First-principles data

tetragonal Sc₅Ag₄In (P4/mmm, no. 123) by HSEsol -> electronic DOS in a window of about ±0.2 eV centered on the Fermi energy 0.553 states/eV per atom
tetragonal Mg₂Hf₂Ti (I4/mmm, no. 139) by mBEEF -> electronic DOS in a window of about ±0.2 eV centered on the Fermi energy 0.672 states/eV per atom
monoclinic Ni₂GaS₃ (Cc, no. 9), (010) surface, 10.8 Å thick film by DFT-HSE06 -> electronic DOS in a window of about ±0.2 eV centered on the Fermi energy 0.448 states/eV per atom
hexagonal ZrPd₂Sb (P6₃/mmc, no. 194), (101̄0) surface, 7.7 Å thick film by DFT-PBEsol -> electronic DOS in a window of about ±0.2 eV centered on the Fermi energy 0.536 states/eV per atom
hexagonal SrPtSb (P6̄m2, no. 187), (112̄0) surface, 6.8 Å thick film by DFT-HSE06 -> electronic DOS in a window of about ±0.2 eV centered on the Fermi energy 0.588 states/eV per atom
Ru₂Si, (010)-oriented film, thickness ≈ 8 Å by HSE12 -> electronic DOS in a window of about ±0.2 eV centered on the Fermi energy 0.272 states/eV per atom
Ti2TaCu6 (P6/mmm) by r²SCAN+SOC -> electronic DOS in a window of about ±0.2 eV centered on the Fermi energy 0.468 states/eV per atom
YSc4 (I4/m), (110) surface, 20.7 Å film by DFT-PBEsol -> electronic DOS in a window of about ±0.2 eV centered on the Fermi energy 1.825 states/eV per atom
Cu2Sb3 (R-3c) by HISS -> electronic DOS in a window of about ±0.2 eV centered on the Fermi energy 0.295 states/eV per atom
Nb2CrRu (P4/mmm), (110) surface, 6.6 Å film by WC -> electronic DOS in a window of about ±0.2 eV centered on the Fermi energy 0.910 states/eV per atom, spin polarisation of the electronic states near the Fermi level -24.84 %, highest spin magnetic moment among all atomic sites 2.365 μB
orthorhombic Sr₂CaGa₂Ge₂ (Immm, no. 71), (010) surface, 9.2 Å thick film by r²SCAN+SOC -> electronic DOS in a window of about ±0.2 eV centered on the Fermi energy 0.498 states/eV per atom
tetragonal Hf₄NiGe (I422, no. 97), (100) surface, 12.9 Å thick film by DFT-r2SCAN -> electronic DOS in a window of about ±0.2 eV centered on the Fermi energy 1.005 states/eV per atom
trigonal RuRh (P3̄m1, no. 164), (101̄1) surface, 9.0 Å thick film by vdW-DF2 -> electronic DOS in a window of about ±0.2 eV centered on the Fermi energy 1.425 states/eV per atom
WB4 (P63/mmc), (10-10) surface, 5.1 Å film by DFT-HSE06 -> electronic DOS in a window of about ±0.2 eV centered on the Fermi energy 0.233 states/eV per atom
orthorhombic RuN₂ (Pnnm, no. 58), (100) surface, 8.1 Å thick film by HSEsol+SOC -> electronic DOS in a window of about ±0.2 eV centered on the Fermi energy 0.288 states/eV per atom
monoclinic In₂Se (C2/m, no. 12) by DFT-PBEsol -> electronic DOS in a window of about ±0.2 eV centered on the Fermi energy 0.178 states/eV per atom